RPBE ΔSCF on r2SCAN+rVV10 geometries run on Ir(111) with a quarter monolayer of O adsorbed at fcc hollows in a (2×2) pattern, surface Ir atom (bonded to 9 Ir, and to O of the adsorbate; 1.2 Å below the adsorbate-free surface's top heavy atom; Ir-Ir 2.66 to 2.75 Å, Ir-adsorbate O 2.05 Å) beside reacted acetic acid (split into C2H3O (on Ir and O) and OH (on Ir)), coverage 0.98 per nm² (remark: other products may be lower) finished: binding energy Eb of the iridium 4f7/2 level with respect to the Fermi energy after calibration to one experimental line = 60.63 eV, Ir 4f7/2 core-level shift with respect to the substrate line = -0.18 eV